First-principles data

Compound & Symmetry & Case & Functional & Remark & Result \\
\hline
Cl-terminated Si(100)-(2×1), one Cl per surface dimer atom & - & reaction Cl* + Si2H6 → SiH3* + SiH3Cl, 1.18 nm² supercell & r2SCAN+rVV10 & - & length of the new Si-Si bond in the product 2.35 Å \\
gaseous Ge(CF3) & - & name: (trifluoromethyl)germanium & ωB97M-V//ωB97X-D3(BJ) & - & ground-state spin multiplicity (2S + 1) 2 \\
layered hexagonal (held flat) AlN with Ca on 25% of the cation sites and Ti on 25% of the cation sites & - & stress-free, one quasi-random Al24Ca12Ti12N48 cell & r2SCAN & the same calculation in HSE06 missed its lab check & computed energy gap (counting any defect levels) 0.82 eV \\
D024 TiPd3 & P63/mmc & r2SCAN structure & r2SCAN + spin-orbit coupling + Boltzmann transport with a constant relaxation time & the same calculation in r2SCAN missed its lab check on Hall coefficients for a constant mean free path & weak-field ordinary Hall coefficient at 295 K with the magnetic field along the a axis 25.1 ×10⁻¹⁰ m³/C; low-field ordinary Hall coefficient R_H at 295 K for B ∥ c 40.7 ×10⁻¹⁰ m³/C; directionally averaged low-field Hall coefficient R_0 at T = 295 K 30.3 ×10⁻¹⁰ m³/C \\
methylated amorphous SiO2 (a model of SiOCH), with 2.8 Si-CH3 and 1.4 OH per nm² & - & reaction Mo(CO)6 → Mo(CO)5* + CO, 1.45 nm² cell, gas at 10 Pa & transition-state theory on optB88-vdW//r2SCAN+rVV10 & r2SCAN+rVV10 missed its lab check on sticking probabilities; one patch of a glass that a learned potential made; the slab may have a lower form & log10 of the net rate per site in s⁻¹ at 150 °C, ignoring competing reactions -6.8; log10 of the net rate per site in s⁻¹ at 250 °C, ignoring competing reactions -5.4; log10 of the net rate per site in s⁻¹ at 350 °C, ignoring competing reactions -4.4; log10 of the net rate per site in s⁻¹ at 450 °C, ignoring competing reactions -3.7 \\
CHCC surface species on a NiSi2(111) slab with silicon termination & - & - & rev-vdW-DF2 & - & smallest bond length between C of the adsorbate and Si of the surface 1.88 Å; smallest bond length between C of the adsorbate and Ni of the surface 2.10 Å; longest C–C bond in the adsorbed species 1.34 Å; C–H bond distance in the adsorbate 1.09 Å \\
non-crystalline Al2O3 & - & reaction Al-O + H2S → Al-SH + H-O of one molecule with one Al-O bond, representative scissile bond of 1.82 Å, attacked Al center 5-fold coordinated by O, departing O 3-fold by Al, angled 118° and 132° from that bond & PBE0-D3(BJ) on r2SCAN+rVV10 geometries & the same calculation in r2SCAN+rVV10 missed its lab check on reaction energies; a learned potential made the glass; other bonds change too; the search is unsure in glasses with a metal; the attacked bond doesn't fully break; includes a lasting rearrangement of the glass & product-state energy with the free molecule plus empty glass as the zero of energy (negative = more stable) 2.54 eV \\
the reaction CH2OH* → CHOH* + H* on Rh(111) & - & - & RPBE//rev-vdW-DF2 & - & activation energy (E_a) relative to the adsorbed reactant state 0.48 eV \\
niobium substituted on the hafnium site at the 180° domain wall on (010) in ferroelectric Pca2_1 HfO2 & - & tetragonal order retained and polar layers in registry across the DW, defect charge +1, site (0, 0, 0) of the nonpolar reference cell, 1 defect/53 Å² of DW, DW propagation by intra-tetrahedral O displacement & PBEsol on r2SCAN+rVV10 geometries & not checked against measurements & total barrier to moving the same area of domain wall with no defect present 0.234 eV \\
amorphous InGaZnO_x (In/Ga/Zn molar ratio 1/3/2) & - & Zn atom (bonded to 5 O; 3.38 Å from the defect) at interstitial H (charge -1; as H on metal; nearest metals Ga at 1.6 Å, Zn at 2.0 Å, Ga at 2.6 Å, Ga at 2.9 Å and Ga at 3.0 Å) & LAK on r2SCAN geometries & such values missed their lab check; a learned potential made the glass; usually not the lowest form at this charge & zinc-67 quadrupolar coupling C_Q 28.6 MHz \\
amorphous InGaZnO_x (In/Ga/Zn molar ratio 2/1/1) & - & In atom (bonded to 6 O; to 5 O without the defect; 2.89 Å from the defect) at interstitial H (charge -1; as H on metal; nearest metals In at 1.9 Å, In at 1.9 Å, In at 2.9 Å, Zn at 3.3 Å and Ga at 3.4 Å) & LAK on r2SCAN geometries & such values missed their lab check, which had only other elements; a learned potential made the glass; usually not the lowest form at this charge & ¹¹⁵In quadrupole coupling C_Q (eQV_zz/h) 265 MHz \\
lanthanum indium germanide (La3In4Ge) & I4/mcm, tetragonal & structure optimized with r2SCAN & PBEsol + Boltzmann transport with a constant mean free path & the same calculation in r2SCAN missed its lab check; the mean Hall coefficient's sign depends on the scattering that is assumed & Hall carrier density at 295 K from the absolute value of the average Hall coefficient 6.01 ×10²² cm⁻³; Hall mobility μ_H at 295 K per nanometer of mean free path 0.342 cm²/(V s) \\
wurtzite GaN & P63mc, hexagonal & K_Ga, overall spin moment 0 μB when the defect charge is +2, 1 μB when it is +1 & HISS & the spin is unsure; may be a broken-symmetry spin state; other motions may carry the capture; such barriers missed their lab check, and real ones can be far lower & Marcus barrier height for electron trapping at the defect with charge +2 2.19 eV \\
gas-phase dissociative ionization e⁻ + InCl3(thf) → InCl3 + THF⁺ + 2 e⁻ & - & thf: tetrahydrofuran & r2SCAN-D4//ωB97X-D3(BJ) & not checked against measurements & 0 K thermochemical threshold energy 10.09 eV \\
amorphous InGaZnO4 & - & Zn atom (bonded to 4 O; 2.97 Å from the defect) at interstitial H (charge -1; as H on metal; nearest metals Ga at 1.5 Å, Zn at 2.3 Å, Ga at 2.5 Å, Ga at 2.9 Å and Zn at 3.0 Å) & LAK on r2SCAN geometries & such values missed their lab check; a learned potential made the glass; the structure isn't a minimum in HSE06; usually not the lowest form at this charge & zinc-67 quadrupolar coupling C_Q 15.4 MHz \\
O vacancy near the interface of SiO2 on the polar faces of GaN & - & N-face (000-1) GaN/a-SiO2 interface 2, site 5.9 Å into the SiO2, bonded to 2 Si, E_F = E_VBM of GaN, μ from O2 molecules & r2SCAN & one site in one model; not checked against measurements & E^f (q = 0) 5.87 eV \\
decomposition of surface-bound HCOOH to surface-bound COOH and H on Ru(0001) with 11.8 coadsorbed O atoms per nm² & - & surface cell area 1.02 nm² & harmonic transition-state theory on RPBE//rev-vdW-DF2 & - & log10 of the backward rate constant in site⁻¹ s⁻¹ at 300 °C and unit coverages 5.7; log10 of the reactive sticking coefficient at 300 °C, neglecting site blocking by the layer -18.0 \\
monoclinic Ga2O3 & - & As_O, O site with CN = 3 (two neighbors are tetrahedral Ga), charge state +1, carrier scattering omitted, defect density 1E20/cm3, b < c < a setting & PBEsol (partly with r2SCAN force constants) + T-matrix and Boltzmann transport & the same calculation in r2SCAN missed its lab check on dopants that give free carriers; the defect's scattering is probably a little low & lattice contribution to the thermal conductivity parallel to a at 300 K 9.90 W/(m K); lattice contribution to the thermal conductivity along [010] at 300 K 15.5 W/(m K); lattice thermal conductivity perpendicular to the ab plane at 300 K 12.8 W/(m K) \\
reaction Mo((CH3)3CN)2(N(CH3)2)2* → Mo((CH3)3CN)2(N(CH3)2)* + N(CH3)2* on Mo(110) precovered with 9.1 NH per nm² & - & surface cell area 1.75 nm² & RPBE//rev-vdW-DF2 & the layer rearranges into a higher form than its reference, and a lower one may exist & apparent activation energy relative to the gas-phase reactant 4.49 eV \\
loss of one H atom from adsorbed AlHI2 to the Al/Ni-terminated NiAl(110) surface, leaving AlI2* and H* & - & - & optB88-vdW//rev-vdW-DF2 & this method puts whole depositions too far uphill & reaction energy relative to isolated adsorbed species, without coadsorbate interactions -0.10 eV \\
[Co(C7H6N2)(H2O)5]2+ in water & - & octahedral, quartet, ligand bound by 1 ring N, protonated at ring N; ligand, in any protonation state: benzimidazole & B3LYP-D4/C-PCM with no outer waters & - & Co–N(ring) bond length 2.072 Å; distance from Co to the nearest coordinated water oxygen 2.128 Å; longest Co–O(aqua) distance 2.159 Å \\
isolated slab with 6 metal-atom layers built from bulk ferroelectric Pca21 Hf0.5Zr0.5O2 in the (001) orientation & - & polar axis c, Hf and Zr in alternate planes, with 1 × (O replaced by NH) on each face per 26 Å² cell, faces named by its polarization as cut & HSE06 on r2SCAN+rVV10 geometries & not checked against measurements; the film left that phase as it relaxed, and what it became depends on the search; sensitive to the arrangement of H; the k-mesh can miss a band edge & surface ionization energy at the positive end of the polarization 6.32 eV; IP on the negative side of the polarization 5.99 eV; electron affinity χ of the positively poled surface 2.20 eV; EA (negative polar face) 1.87 eV; computed energy gap (counting any surface states) 4.12 eV \\
the gas-phase ligand exchange Mo(CH2CHCH2)Cp(CO)2 + Si2H6 → MoHCp(CO)2 + CH2CHCH2SiH2SiH3 & - & - & r2SCAN-D4//ωB97X-D3(BJ) & not checked against measurements & activation enthalpy at 298 K relative to the separated reactants on the singlet surface 156.3 kJ/mol \\
atomic F adsorbed on hydroxylated hexagonal La2O3(0001), with 10.0 OH per nm² & - & adsorbate density 0.83 nm^-2 & r2SCAN+rVV10 & not checked against measurements; one of several forms of this termination; the surface is metastable, as it has a lower form & adsorption energy (negative if bound) -3.49 eV; adsorption energy with respect to 1/2 F2(g) -2.63 eV \\
amorphous In-Zn-O with In:Zn = 1:3 & - & H atom (neighbours Zn at 1.77 Å (which has 4 O), Zn at 1.90 Å (4 O), In at 2.10 Å (5 O); nearest O at 2.50 and 2.54 Å) at interstitial H (charge -1; as H on metal; nearest metals Zn at 1.8 Å, Zn at 1.9 Å, In at 2.1 Å, Zn at 2.9 Å and Zn at 3.0 Å) & LAK on r2SCAN geometries & such values missed their lab check, which had only other elements; a learned potential made the glass; usually not the lowest form at this charge; the sign means little, as η is near 1 & electric quadrupole coupling constant C_Q of the ²H nucleus 0.032 MHz; η_Q 0.93 \\
rhombohedral-stacked MoS2 bilayer in the AbA BcB configuration & - & biaxially strained by +4%, stacking written from the bottom layer up, anion sites capitalized & optB86b-vdW & not checked against measurements; sensitive to the choice of valence shells & van der Waals gap (distance between facing atomic planes) 2.974 Å \\
amorphous In-Zn-O with In:Zn = 1:1 & - & Zn atom (neighbours O at 1.95, 2.00, 2.01 and 2.05 Å; nearest metal In at 3.00 Å), pristine, quenched model 2 & r2SCAN & not checked against measurements; a learned potential made the glass & Zn 1s XPS binding energy shift (initial-state approximation) referenced to the mean of all Zn sites in the defect-free film 0.24 eV \\
beta-Si3N4 & - & nearest-neighbor C_Si–O_N pair, charge -2, spin 1/2, on the N site with 3 Si at a mean 1.74 Å, about C1 symmetry, nucleus: Si with 4 N at 1.72 to 1.74 Å, 2.51 Å from the atom with the most spin & HSE06 & the isotropic part lacks core polarization & ²⁹Si principal hyperfine coupling constant (smallest in magnitude) -8.71 MHz; ²⁹Si hyperfine parameter A_2 (principal values ordered by magnitude) -10.0 MHz; silicon-29 hyperfine interaction along the principal axis of strongest coupling -12.2 MHz \\
Au & Fm-3m, cubic & freestanding [100]-oriented nanowire, 0.47 nm in diameter,, 4 atoms per unit cell & r2SCAN & - & N_broken/N_bulk for bonds no longer than 3.5 Å in the ideal cut 58 %; fraction of atoms with CN < CN_bulk in the ideal bulk-truncated structure 100 % \\
wurtzite Ga0.75Sc0.25N with compensating vacancies on 4.17% of the cation sites and compensating vacancies on 4.17% of the N sites & - & stress-free, one quasi-random Ga34Sc12N46 cell, uniform polarization reversal through the layered hexagonal structure & LDA & the same calculation in r2SCAN+rVV10 missed its lab check; includes an atom's hop to another site; real films switch at far lower fields & homogeneous-switching coercive field from the path's steepest slope, forward 30.1 MV/cm; E_c,int from the path's maximum slope, backward direction 30.1 MV/cm \\
gaseous AsO & - & name: arsenic monoxide & binary-encounter-Bethe (BEB) theory on Hartree-Fock orbitals with an ωB97M-V threshold & not checked against measurements & total electron ionization cross section at 70 eV 4.80 Å²; total electron ionization cross section at 100 eV 4.64 Å²; total electron ionization cross section at 200 eV 3.67 Å²; total electron ionization cross section at 500 eV 2.16 Å²; total electron ionization cross section at 1000 eV 1.31 Å² \\
gas-phase dissociative ionization e⁻ + ZnMe(OAc) → Zn(OAc)⁺ + CH3 + 2 e⁻ & - & - & ωB97M-V//ωB97X-D3(BJ) & not checked against measurements & 0 K thermochemical threshold energy 11.12 eV \\